First-principles data

Calculations on a surface As atom (bonded to 3 Ga, and to Mo of the adsorbate; 0.2 Å below the adsorbate-free surface's top heavy atom) beside intact adsorbed MoF6 on clean (110) surface of GaAs (coverage 0.74 per nm²) with PBEsol ΔSCF on r2SCAN+rVV10 geometries (remark: its lab check passed, but had no case like this) yield an As 3d5/2 CLS relative to the substrate component of 0.20 eV.